aqueous [In(SO3)(H2O)5]⁺, pentagonal bipyramidal, singlet, ligand bound by 2 O; ligand, in any protonation state: sulfite
functional: B3LYP-D4/C-PCM with 12 explicit outer waters
mean bond length from In to the ligand's O: 2.355 Å
mean bond length from In to water: 2.237 Å
number of hydrogen bonds donated to the outer waters: 8
number of hydrogen bonds accepted from the outer waters: 5